Calculated properties

r²SCAN+rVV10 predicts that Cd3 Mg1 Se4 (P4̄3m) has a volume of 27.8 Å³ per atom. r²SCAN with HSE06 band edges predicts that N_O in Bi1 Mg1 O5 V1 (P2₁/c) (site 4e at 0.3 0.57 0.83, in the growth that favours it most) has a charge-state +3 formation energy (E_F at the VB maximum) of 1.11 eV, a charge-state +2 formation energy (E_F at the VB maximum) of 1.32 eV, a charge-state +1 formation energy (E_F at the VB maximum) of 2.75 eV, a charge-state 0 formation energy (E_F at the VB maximum) of 3.52 eV and a charge-state -1 formation energy (E_F at the VB maximum) of 5.24 eV. DFT (r2SCAN) predicts that the (112̄1) facet of B2 La1 Ru3 (P6/mmm) (terminated by half a layer of Ru, with LaRu₂B₂ beneath) has a WF of 3.44 eV. DFT (r2SCAN) gives the (01-12) surface of AgRuO3 (R-3) (ending in O over O) an E − E_VBM of occupied surface states of 0.18 eV and an average surface stress (f_xx + f_yy)/2 (positive in tension) of 1.0 N/m. r²SCAN+rVV10 gives the (1 0 0) facet of Cu1 La1 Sb2 (P4/nmm) (Cu1 La1 Sb2-terminated, with Cu1 La1 Sb2 beneath) an average surface stress (f_xx + f_yy)/2 (positive in tension) of 0.5 N/m. hybrid DFT (HSE06) predicts that N_O in Ge1 Hf3 O8 (I4̄2m) (site 8i at 0.21 0.21 0.41) has an E(3+/2+) - E_VBM of 1.37 eV and an E_CBM - E(3+/2+) of 5.01 eV. r²SCAN+rVV10 with HSE06 band edges gives Zr_Y in In3 Sc2 Se6 Y1 (C2/m) (in the growth that favours it most) a charge-state +1 formation energy (E_F at the VB maximum) of 0.22 eV, a charge-state 0 formation energy (E_F at the VB maximum) of 0.48 eV, a charge-state -1 formation energy (E_F at the VB maximum) of 0.96 eV and a charge-state -2 formation energy (E_F at the VB maximum) of 1.88 eV. r²SCAN+U gives the (010) surface of Co2(TeO3)F2 (Pnma) (ending in half a plane of TeO over O) a γ_surf of 0.74 J m⁻². hybrid DFT (HSE06) predicts that the (Ge_Si + Mg_Si) complex in β-silicon nitride (P6₃/m) (remark: the host may rearrange around Ge_Si–Mg_Si(+1)) has an association energy for (Ge_Si–Mg_Si)⁺ from Ge_Si⁰ + Mg_Si⁰ + h⁺ (positive if bound) of 0.15 eV. r²SCAN with HSE06 band edges gives Ce_Ca in Ca2 La1 Nb1 O6 (Pc) (site 2a at 0.23 0.25 0.75, in the growth that favours it most) (remark: further charges may be stable) a charge-state +2 formation energy (E_F at the VB maximum) of -6.74 eV and a charge-state +1 formation energy (E_F at the VB maximum) of -3.25 eV. r²SCAN+U gives a random alloy of Ni0.25Mg0.75MoO4 (P2/c) an E_mix of 0.7 meV/atom, a regular-solution interaction parameter of 0.022 eV per shared site, a spin magnetisation per atom of 0.00 μ_B/atom, a D_calc of 4.93 g/cm3 and a deviation from Vegard's law, (V − V_Vegard)/V_Vegard of 0.0 %. r²SCAN+U gives a random alloy of ZnVAlO4 (I41/amd) a formation energy of -2.65 eV per atom. DFT (r2SCAN) gives a chemically disordered alloy of CaIrₓPt₁₋ₓO₃ (x = 0.5) (Cmcm) an E_mix of -2.4 meV/atom, a regular-solution interaction parameter of -0.048 eV per shared site, a spin magnetisation per atom of 0.00 μ_B/atom, a D_calc of 8.23 g/cm3 and a deviation from Vegard's law, (V − V_Vegard)/V_Vegard of 0.0 %. r²SCAN with HSE06 band edges gives Sr_Pt in O14 Pt1 Si2 Sr8 (C2) (remark: further charges may be stable) a number of unpaired electrons per defect of charge 0 of 0.00, a number of unpaired electrons per defect of charge -1 of 1 and a number of unpaired electrons per defect of charge -2 of 0.00. r²SCAN+rVV10 gives a small electron polaron in As4 Cd1 Ge1 In2 (I4̄2m) (remark: no self-trapped carrier was found) a self-trapping energy E_ST of 0.00 eV. r²SCAN with HSE06 band edges gives N_O in zircon-type scandium arsenate (in the growth that favours it most) (remark: further charges may be stable) a midgap formation energy of 3.46 eV.